DFT results

In-Zn-O in the amorphous phase (In:Zn at. ratio 1:5), Zn atom (bonded to 5 O; 3.22 Å from the defect) at interstitial H (charge +1; as a hydroxyl; nearest metals In at 2.5 Å, Zn at 2.5 Å, Zn at 2.6 Å, Zn at 2.8 Å and Zn at 2.8 Å); r²SCAN (remark: not checked against measurements; a learned potential made the glass; includes a lasting rearrangement of the glass; without the cell's charged background, about 0.2 eV higher per unit of positive charge; with the core hole its sign may differ); Zn 1s binding energy shift in the initial-state approximation, relative to the Zn mean in the pristine film: -0.06 eV; Zn 1s BE shift (initial state only, same atom, defective minus pristine): -0.12 eV
Mo(110) with one threefold-site O atom per two top-layer Mo atoms (2×1 periodicity), N atom (in C2H6N; bonded to 2 C, and to 2 Mo of the surface) of reacted ZrCp(NMe2)3 (split into C9H17N2Zr (on Mo and O) and C2H6N (on Mo)), adsorption density 0.89 nm⁻²; PBEsol ΔSCF on r²SCAN+rVV10 geometries (remark: not checked against measurements; other products may be lower); core-level N 1s binding-energy shift (relative to N bonded to 2 C and Zr in gaseous ZrCp(NMe2)3, a mean over 3 such atoms, after adding the adsorbate-free surface's work function): 0.66 eV
hexagonal CMo (P-6m2, no. 187), vacancy-assisted Os migration, substituting for Mo, as a complex with a vacant Mo site; PBEsol on r²SCAN geometries (remark: not checked against measurements; activation energies built on it missed their lab check); migration energy along [001]: 3.55 eV; upper limit on the migration energy for diffusion in all three dimensions: 4.36 eV; maximum saddle-point energy of the dopant-moving jumps, with the lowest dopant–vacancy pair as zero: 2.89 eV
monoclinic BiSbTe$_3$ (P2/m, no. 10), Sb-site Li, ordered alloy; DD-RSH-CAM; Li–Te nearest-neighbour bond length for charge -2: 2.90 Å; Li displacement from the ideal lattice site, charge state -2: 0.09 Å
PtAl2 (Fm-3m), Bi on Pt's site; r²SCAN; net Bader charge of bismuth: -1.99 e; local magnetic moment on Bi: 0 Bohr magnetons; relaxation volume: 18.3 Å^3; minimum Bi-Al distance: 2.85 Å
OH/H$_2$O-terminated AlN(0001) (3:1, one adsorbate on each top Al atom), Cl atom (no bond to the surface; accepting 3 H bonds from O) of reacted SiH2Cl2 (split into ClH2Si (on O) and Cl (with no bond to the surface)), adsorption density 1.00 nm⁻²; r²SCAN ΔSCF on r²SCAN+rVV10 geometries (remark: not checked against measurements; the slab has an unscreened polarization field; the surface is metastable, as it has a lower form; other products may be lower); Cl 2p3/2 binding energy shift relative to Cl bonded to Si in gas-phase SiH$_2$Cl$_2$: -4.12 eV; ΔBE_initial(Cl 2p3/2) vs. Cl bonded to Si in SiH$_2$Cl$_2$(g): -2.67 eV; final-state relaxation contribution to the Cl 2p3/2 chemical shift from chlorine bonded to silicon in the free SiH$_2$Cl$_2$ molecule: -1.45 eV
gas-phase dissociation Y(NH2)(NMe2)2 → Y(NH2)(NMe2) + NMe2; PBE0-D3(BJ)//ωB97X-D3(BJ) (remark: not checked against measurements); bond dissociation energy (BDE) at 0 K: 3.42 eV
Ta4N3 (I4/mmm), interstitial Be, vacancy-ordered rock-salt structure; r²SCAN; net Bader charge of beryllium: 0.55 e; local magnetic moment on Be: 0 Bohr magnetons; relaxation volume: 6.3 Å^3; minimum Be-Ta distance: 2.19 Å
reaction Rh(CH$_2$CHCH$_2$)(CO)$_2$* + O* → Rh(CH$_2$CHCH$_2$)(CO)* + CO$_2$* on the Rh(100) surface; rev-vdW-DF2 (remark: this method missed its lab check; the saddle is only one stage's, and another may be higher; DFT didn't follow the whole path); activation barrier with respect to the separately adsorbed reactants: 1.10 eV
short-circuited VN(111)/ZrO$_2$(001)/VN(111) capacitor with a polar Pca2_1 film and V-terminated electrodes, 8 cation monolayers, rocksalt VN epitaxially strained to the ferroelectric, atomically sharp interfaces, monodomain, P referenced to the Fm-3m fluorite phase; LDA on r²SCAN+rVV10 geometries (remark: not checked against measurements; the electrode is strained by up to 5.0%); out-of-plane electric field in the film (negative when opposite to the polarization): 2.1 MV/cm
tetragonal P4mm PbZr$_{0.5}$Ti$_{0.5}$O$_3$(001) ferroelectric capacitor with Pd(001) electrodes under short-circuit boundary conditions, 16 cation planes thick, ending in (Zr,Ti)O2 below and PbO above, ordered alloy, fcc Pd strained to fit the film, single domain, polarized away from the top interface, planes counted from the interface that the polarization points away from; r²SCAN+rVV10 (remark: not checked against measurements; an interface reacted); plane-resolved DOS at E = E$_F$ in cation plane no. 7: 5.3e-06 per eV per cation; plane-resolved DOS at E = E$_F$ in cation plane no. 8: 2.1e-06 per eV per cation; plane-resolved DOS at E = E$_F$ in cation plane no. 9: 3.8e-06 per eV per cation; plane-resolved DOS at E = E$_F$ in cation plane no. 10: 1.3e-05 per eV per cation; plane-resolved DOS at E = E$_F$ in cation plane no. 11: 3.6e-05 per eV per cation; plane-resolved DOS at E = E$_F$ in cation plane no. 12: 0.00021 per eV per cation
Nb-substituted cubic SrTiO$_3$ (Pm-3m) ([Nb] = 6.2×10²⁰ cm⁻³, 3.7% of Ti sites), without spin-orbit coupling, periodic arrangement of neutral dopant atoms, undoped bulk r2SCAN cell dimensions; LAK on r²SCAN geometries (remark: not checked against measurements; forms that distort the whole host were lower); height of the Fermi level above the conduction band bottom: 0.111 eV